Computed values

r2SCAN+rVV10 run on fluorine-terminated m-HfO2(-111) with a F surface density of 18.3 nm⁻², ligand transfer F* + TiCl4 → Cl* + TiFCl3, which hands Cl to a top Hf atom (originally bonded to 5 F and 3 O; already with 2 Cl in place of as many F; already 2.8 Å from its original site), surface unit cell of 1.31 nm² (remark: the starting surface has a lower form; the surface is metastable, as it has a lower form) finished: difference in zero-point vibrational energy between the transition state and the separated reactants = 0.02 eV, ΔE_ZPE for the reaction, from isolated reactants to isolated products = 0.01 eV